| crystal | space group | case | observed | theory | theoretical smallest direct gap [eV] | energy relative to the unstrained cell [meV/atom] | mean in-plane stress, positive in tension [GPa] |
|---|---|---|---|---|---|---|---|
| beta-gallium sesquioxide | C2/m | +1.5% biaxial strain in the (010) plane | unstrained Ga2O3 (β, C2/m): smallest direct gap 4.9 eV (ARPES) | HSE06 | 4.022 | 5.454 | 5.438 |